Simulation summary

scandium sulfide (Sc<sub>2</sub>S) in P4/nmm / HSE03 (remark: without LO-TO splitting) / top optical phonon: 350 cm-1
Ta4AuIn3 in P4/mmm / optB88-vdW / energy of formation: 0.18 eV/atom